[r2SCAN-D4/SMD//B3LYP-D4 with 12 explicit outer waters] ligand exchange reaction [Ru(H2O)6]³⁺ + C2H2N3⁻ → [Ru(C2H3N3)(OH)(H2O)4]²⁺ + H2O in water, ligand, in any protonation state: 1,2,4-triazole (remark: the same calculation in ωB97M-V/SMD missed its lab check; the method's mean absolute error on like measurements is 1.9 log units): log K for binding at 25 °C = 19.6
[ωB97M-V/C-PCM//B3LYP-D4 with no outer waters] binding of C4H4O5²⁻ to [Fe(H2O)6]³⁺ in water to give [Fe(C4H4O5)(H2O)4]⁺ and 2 H2O, ligand, in any protonation state: L-malate (remark: the same calculation in ωB97M-V/SMD missed its lab check): log K for binding at 25 °C = 42.6
[ωB97M-V/C-PCM//B3LYP-D4 with no outer waters] formation of [ZnCl4]²⁻ from [ZnCl3(H2O)]⁻ and Cl⁻ with loss of H2O in aqueous solution (remark: the same calculation in ωB97M-V/SMD missed its lab check): log K for binding at 25 °C = 3.9
[r2SCAN-D4/SMD//B3LYP-D4 with 12 explicit outer waters] ligand exchange reaction [In(H2O)6]³⁺ + C2H2N3⁻ → [In(C2H3N3)(OH)(H2O)4]²⁺ + H2O in water, ligand, in any protonation state: 1,2,4-triazole (remark: the same calculation in ωB97M-V/SMD missed its lab check; the method's mean absolute error on like measurements is 1.9 log units): log K for binding at 25 °C = 6.9
[PBE0-D3(BJ)/SMD//B3LYP-D4 with no outer waters] stepwise complex formation equilibrium [VCl5(H2O)] + Cl⁻ ⇌ [VCl6]⁻ + H2O in aqueous medium (remark: the same calculation in ωB97M-V/SMD missed its lab check; the method's mean absolute error on like measurements is 8.8 log units): log K for binding at 25 °C = 9.0
[r2SCAN-D4/SMD//B3LYP-D4 with 12 explicit outer waters] formation of [NbF7]²⁻ from [NbF6(H2O)]⁻ and F⁻ with loss of H2O in aqueous solution (remark: the same calculation in ωB97M-V/SMD missed its lab check; the method's mean absolute error on like measurements is 1.9 log units): log K for binding at 25 °C = 1.9
[ωB97M-V/SMD//B3LYP-D4 with no outer waters] aqueous equilibrium [Cu(H2O)4]⁺ + C6H6NO6³⁻ ⇌ [Cu(C6H6NO6)(H2O)]²⁻ + 3 H2O, ligand, in any protonation state: nitrilotriacetate (remark: this method missed its lab check; the method's mean absolute error on like measurements is 8.1 log units): log K for binding at 25 °C = 16.8, ΔrG° at 25 °C = -96.0 kJ/mol
[r2SCAN-D4/SMD//B3LYP-D4 with no outer waters] the aqueous equilibrium [VO(H2O)5]²⁺ + Cl⁻ ⇌ [VOCl(H2O)4]⁺ + H2O (remark: the same calculation in ωB97M-V/SMD missed its lab check; the method's mean absolute error on like measurements is 8.8 log units): log K for binding at 25 °C = 10.9
[PBE0-D3(BJ)/SMD//B3LYP-D4 with 12 explicit outer waters] the aqueous equilibrium [Ga(H2O)6]³⁺ + S2O3²⁻ ⇌ [Ga(S2O3)(H2O)5]⁺ + H2O, ligand, in any protonation state: thiosulfate (remark: the same calculation in ωB97M-V/SMD missed its lab check; the method's mean absolute error on like measurements is 2.2 log units): log K for binding at 25 °C = 2.3
[PBE0-D3(BJ)/SMD//B3LYP-D4 with 12 explicit outer waters] reaction of [Cu(H2O)4]⁺ with C3H3NS in water to give [Cu(C3H3NS)(H2O)3]⁺ and H2O, ligand, in any protonation state: thiazole (remark: the same calculation in ωB97M-V/SMD missed its lab check; the method's mean absolute error on like measurements is 2.2 log units): log K for binding at 25 °C = 5.3
[ωB97M-V/SMD//B3LYP-D4 with no outer waters] reaction of [Co(H2O)6]²⁺ with C4H4NO2⁻ in water to give [Co(C4H4NO2)(H2O)5]⁺ and H2O, ligand, in any protonation state: succinimidate (remark: this method missed its lab check; the method's mean absolute error on like measurements is 8.1 log units): log K for binding at 25 °C = 9.7, ΔrG° at 25 °C = -55.6 kJ/mol
[LC-ωPBE-D3(BJ)/SMD//B3LYP-D4 with no outer waters] ligand substitution [Fe(H2O)6]³⁺ + S2O3²⁻ → [Fe(S2O3)(H2O)5]⁺ + H2O in water, ligand, in any protonation state: thiosulfate (remark: the same calculation in ωB97M-V/SMD missed its lab check; the method's mean absolute error on like measurements is 8.8 log units): log K for binding at 25 °C = 20.5
[ωB97M-V/SMD//B3LYP-D4 with 12 explicit outer waters] the aqueous equilibrium [Cu(H2O)6]²⁺ + C3H6NO2⁻ ⇌ [Cu(C3H6NO2)(H2O)4]⁺ + 2 H2O, ligand, in any protonation state: β-alaninate (remark: this method missed its lab check; the method's mean absolute error on like measurements is 1.8 log units): log K for binding at 25 °C = 10.8, ΔrG° at 25 °C = -61.5 kJ/mol
[LC-ωPBE-D3(BJ)/SMD//B3LYP-D4 with no outer waters] aqueous equilibrium [Cu(H2O)6]²⁺ + C10H12N2O8⁴⁻ ⇌ [Cu(C10H12N2O8)]²⁻ + 6 H2O, ligand, in any protonation state: ethylenediaminetetraacetate (remark: the same calculation in ωB97M-V/SMD missed its lab check; the method's mean absolute error on like measurements is 8.8 log units): log K for binding at 25 °C = 53.7
[LC-ωPBE-D3(BJ)/SMD//B3LYP-D4 with no outer waters] ligand exchange reaction [Ru(H2O)6]³⁺ + H2NSO3⁻ → [Ru(H2NSO3)(H2O)5]²⁺ + H2O in water, ligand, in any protonation state: sulfamate (remark: the same calculation in ωB97M-V/SMD missed its lab check; the method's mean absolute error on like measurements is 8.8 log units): log K for binding at 25 °C = 10.5
[ωB97M-V/C-PCM//B3LYP-D4 with no outer waters] ligand exchange reaction [Mn(H2O)6]²⁺ + C2H3N3 → [Mn(C2H3N3)(H2O)5]²⁺ + H2O in water, ligand, in any protonation state: 1,2,4-triazole (remark: the same calculation in ωB97M-V/SMD missed its lab check): log K for binding at 25 °C = 2.4
[PBE0-D3(BJ)/SMD//B3LYP-D4 with 12 explicit outer waters] the aqueous equilibrium [Ca(H2O)8]²⁺ + C6H4O2²⁻ ⇌ [Ca(C6H4O2)(H2O)6] + 2 H2O, ligand, in any protonation state: catecholate (remark: the same calculation in ωB97M-V/SMD missed its lab check; the method's mean absolute error on like measurements is 2.2 log units): log K for binding at 25 °C = 8.1
[ωB97M-V/SMD//B3LYP-D4 with 12 explicit outer waters] the aqueous equilibrium [Hg(H2O)6]²⁺ + NH3 ⇌ [Hg(NH3)(H2O)5]²⁺ + H2O (remark: this method missed its lab check; the method's mean absolute error on like measurements is 1.8 log units): log K for binding at 25 °C = 8.9, ΔrG° at 25 °C = -50.7 kJ/mol
[ωB97M-V/SMD//B3LYP-D4 with no outer waters] ligand substitution [Au(H2O)2]⁺ + C2H4NO2⁻ → [Au(C2H4NO2)(H2O)] + H2O in aqueous solution, ligand, in any protonation state: glycinate (remark: this method missed its lab check; the method's mean absolute error on like measurements is 8.1 log units): log K for binding at 25 °C = 15.1, ΔrG° at 25 °C = -86.4 kJ/mol
[LC-ωPBE-D3(BJ)/SMD//B3LYP-D4 with no outer waters] reaction [Ru(H2O)6]³⁺ + N2H4 ⇌ [Ru(N2H4)(H2O)5]³⁺ + H2O in aqueous solution, ligand, in any protonation state: hydrazine (remark: the same calculation in ωB97M-V/SMD missed its lab check; the method's mean absolute error on like measurements is 8.8 log units): log K for binding at 25 °C = 14.1
[ωB97M-V/C-PCM//B3LYP-D4 with no outer waters] reaction of [Co(H2O)6]²⁺ with C3H5O3⁻ in water to give [Co(C3H5O3)(H2O)5]⁺ and H2O, ligand, in any protonation state: L-lactate (remark: the same calculation in ωB97M-V/SMD missed its lab check): log K for binding at 25 °C = 9.3
[ωB97M-V/SMD//B3LYP-D4 with no outer waters] ligand substitution [Ru(H2O)6]³⁺ + HPO4²⁻ → [Ru(HPO4)(H2O)5]⁺ + H2O in water, ligand, in any protonation state: phosphate (remark: this method missed its lab check; the method's mean absolute error on like measurements is 8.1 log units): log K for binding at 25 °C = 26.4, ΔrG° at 25 °C = -150.4 kJ/mol
[ωB97M-V/SMD//B3LYP-D4 with 12 explicit outer waters] [Fe(C2H9N2)(OH)(H2O)4]³⁺(aq) + C2H8N2(aq) ⇌ [Fe(C2H8N2)2(H2O)2]³⁺(aq) + 3 H2O, ligand, in any protonation state: ethylenediamine (remark: this method missed its lab check; the method's mean absolute error on like measurements is 1.8 log units; a structure keeps a stray imaginary mode): log K for binding at 25 °C = 9.9, ΔrG° at 25 °C = -56.3 kJ/mol
[PBE0-D3(BJ)/SMD//B3LYP-D4 with no outer waters] aqueous equilibrium [Bi(H2O)8]³⁺ + C6H5N3 ⇌ [Bi(C6H5N3)(H2O)8]³⁺, ligand, in any protonation state: benzotriazole (remark: the same calculation in ωB97M-V/SMD missed its lab check; the method's mean absolute error on like measurements is 8.8 log units): log K for binding at 25 °C = -2.4